DFT results

1. clean Si(001)-2×1, band of the Si-C stretch of CH3 bonded to Si (one mode per cell) at the reacting site after the step SiH3CH3(g) → SiH2CH3* + H* (at the two atoms of one dimer (bare Si and bare Ge)), 2.4 nm² cell: GGA-PBEsol (remark: the product may have lower forms) harmonic wavenumber 697 cm-1